Simulation summary

Ni2Cu3Al4In (Cm) by PBEsol → DOS near EF (about ±0.4 eV) 0.299 states/eV per atom, ΔH_mix relative to Ni₂Cu₃Al₅ (Cm) and Ni₂Cu₃In₅ (Cm) 47.53 meV atom⁻¹
Ta5Nb2MoC8 (C2/m), W substituting for Nb, 1 in 4 by r2SCAN → DOS near EF (about ±0.4 eV) 0.322 states/eV per atom
orthorhombic In₃N₂P (Cmc2₁, no. 36), indium-site gallium (Ga_In) (site 3 of 3), 1 out of 12 by r2SCAN → DOS near EF (about ±0.4 eV) 0.049 states/eV per atom
rhombohedral ordered AlAs₀.₃₇₅P₀.₁₂₅Sb₀.₅ (R-3m, no. 166) by HSE06 → DOS near EF (about ±0.4 eV) 0.306 states/eV per atom
Nb2W3MoC6 (Pmm2), P substituting for C (site 4 of 6), 8.33% P by HSE06 → DOS near EF (about ±0.4 eV) 0.323 states/eV per atom
monoclinic Co₈NbZr₃ (Cm, no. 8) by HSE12s → DOS near EF (about ±0.4 eV) 0.737 states/eV per atom
tetragonal Ga₂ScLa (P4/mmm, no. 123), neutral antisite lanthanum on the gallium sublattice (La_Ga), 32-atom supercell by PBEsol → DOS near EF (about ±0.4 eV) 0.718 states/eV per atom
orthorhombic Al₁₂Cu₃Ag (Fmmm, no. 69), copper-site palladium (Pd_Cu) (next to 4 Ag and 8 Al), 1 out of 6 by HSE06 → DOS near EF (about ±0.4 eV) 0.258 states/eV per atom
tetragonal Hf₇C₂N₅ (I4/mmm, no. 139), hafnium-site titanium (Ti_Hf) (site 3 of 4), doped with 14.3% titanium by LDA → DOS near EF (about ±0.4 eV) 0.264 states/eV per atom
La8SiBi5 (I-4), neutral Si interstitial, 28-atom cell by LDA → DOS near EF (about ±0.4 eV) 0.756 states/eV per atom
Ti4GaAlN2 (P-6m2), neutral Ti vacancy (site 2 of 2), 32-atom cell by r2SCAN → DOS near EF (about ±0.4 eV) 0.387 states/eV per atom
TiMoC2 (R-3m), Pb substituting for Mo, 1 in 7 by PBEsol → DOS near EF (about ±0.4 eV) 0.333 states/eV per atom
Sc2Mn3ZnCd3 (Cm) by r2SCAN+rVV10 → DOS near EF (about ±0.4 eV) 0.632 states/eV per atom, ΔH_mix relative to Sc₂Mn₃Zn₄ (Fmmm) and Sc₂Mn₃Cd₄ (Fmmm) 166.1 meV atom⁻¹
hexagonal Ti₄C₂AsSe (P-6m2, no. 187), neutral titanium-site vacancy (V_Ti) (site 1 of 2), 32-atom supercell by v2-sregTM → DOS near EF (about ±0.4 eV) 0.471 states/eV per atom
hexagonal Ti₂MgC (P6₃/mmc, no. 194), neutral magnesium-site vacancy (V_Mg), 32-atom supercell by PBEsol → DOS near EF (about ±0.4 eV) 0.762 states/eV per atom
tetragonal Pt₆CrMn (P4/mmm, no. 123) by HSE12s → DOS near EF (about ±0.4 eV) 0.561 states/eV per atom, spin polarisation near the Fermi level 21.00 %, largest on-site spin moment 4.442 μB
tetragonal Ir₃MoTi₄ (I4/mmm, no. 139), neutral titanium-site vacancy (V_Ti), 32-atom supercell by r2SCAN → DOS near EF (about ±0.4 eV) 0.394 states/eV per atom
tetragonal NiRhCa₂Ge₂ (P-4m2, no. 115) by r2SCAN+rVV10 → DOS near EF (about ±0.4 eV) 0.744 states/eV per atom
monoclinic NbHf₅TiC₇ (Cm, no. 8), carbon-site boron (B_C) (site 2 of 7), 1 out of 21 by PBEsol → DOS near EF (about ±0.4 eV) 0.196 states/eV per atom
trigonal Sc₂C (P-3m1, no. 164), scandium-site silver (Ag_Sc), doped with 25% silver by BEEF-vdW → DOS near EF (about ±0.4 eV) 0.712 states/eV per atom
tetragonal Cu₂SiTe₄ (I-42m, no. 121), neutral silicon-site vacancy (V_Si), 35-atom supercell by HSE06 → DOS near EF (about ±0.4 eV) 0.552 states/eV per atom
monoclinic Ga₆NAs₄Sb (Cm, no. 8), neutral gallium self-interstitial (Gaᵢ), 36-atom supercell by LDA → DOS near EF (about ±0.4 eV) 0.140 states/eV per atom
triclinic Zr₅HfN₅ (P-1, no. 2), zirconium-site molybdenum (Mo_Zr) (site 3 of 3), 1 out of 15 by HSE06 → DOS near EF (about ±0.4 eV) 0.306 states/eV per atom
cubic IrNb₃ (Pm-3n, no. 223), niobium-site germanium (Ge_Nb), 1 out of 24 by rev-vdW-DF2 → DOS near EF (about ±0.4 eV) 0.740 states/eV per atom
orthorhombic Cu₂SrO₃ (Cmmm, no. 65), oxygen-site nitrogen (N_O) (3-fold site), 1 out of 18 by HSE12s → DOS near EF (about ±0.4 eV) 0.233 states/eV per atom
1T-NbS₂, sulfur-site selenium (Se_S), doped with 12.5% selenium by rVV10 → DOS near EF (about ±0.4 eV) 0.559 states/eV per atom
orthorhombic FeHfB₄ (Cmmm, no. 65), boron-site gallium (Ga_B) (site 2 of 3), 1 out of 16 by LDA → DOS near EF (about ±0.4 eV) 0.382 states/eV per atom
Ir3RhAl4 (I4/mmm), Pb substituting for Al, 1 in 16 by AM05 → DOS near EF (about ±0.4 eV) 0.261 states/eV per atom
CrSb3Se4S4 (C2/m) by mBEEF → DOS near EF (about ±0.4 eV) 0.291 states/eV per atom, spin polarisation near the Fermi level -5.17 %, largest on-site spin moment 2.872 μB
Ca2HfTaN4 (P2/m) by HSE06 → DOS near EF (about ±0.4 eV) 0.170 states/eV per atom
tetragonal V₂ZrB₂ (I4/mmm, no. 139) by HSE06 → DOS near EF (about ±0.4 eV) 0.375 states/eV per atom
cubic Ga₃Y (Pm-3m, no. 221), neutral gallium-site vacancy (V_Ga), 32-atom supercell by r2SCAN (remark: doubtful) → DOS near EF (about ±0.4 eV) 0.369 states/eV per atom